Simulation summary

Calculations on Ti$_{2}$TaNb$_{3}$ in P$\bar{1}$, triclinic with r2SCAN meta-GGA yield a resistivity times mean free path along worst axis of 10.3 ×10⁻¹⁶ Ω m². With r2SCAN meta-GGA, we obtain for Ag2AuZn6 in C2/c a resistivity times mean free path along worst axis of 12.8 ×10⁻¹⁶ Ω m². With r2SCAN meta-GGA, we obtain for La3Zn7Ga4 in C2/m a resistivity times mean free path along worst axis of 46.9 ×10⁻¹⁶ Ω m². With r2SCAN meta-GGA, we obtain for ZrTi$_{4}$N$_{6}$ in Cmcm, orthorhombic a resistivity times mean free path along worst axis of 43.3 ×10⁻¹⁶ Ω m². Calculations on La3Mg2Zn7 in R-3m with r2SCAN meta-GGA yield a resistivity times mean free path along worst axis of 17.2 ×10⁻¹⁶ Ω m². Calculations on Au$_{7}$Sb$_{3}$ in Immm, orthorhombic with r2SCAN meta-GGA yield a resistivity times mean free path along worst axis of 16.6 ×10⁻¹⁶ Ω m². Calculations on CaCrAs$_{2}$ in R$\bar{3}$m, rhombohedral with r2SCAN meta-GGA yield a resistivity times mean free path along worst axis of 127 ×10⁻¹⁶ Ω m². With r2SCAN meta-GGA, we obtain for Sr$_{2}$MgRh$_{4}$Ga$_{3}$ in P$\bar{4}$m2, tetragonal a resistivity times mean free path along worst axis of 38.7 ×10⁻¹⁶ Ω m².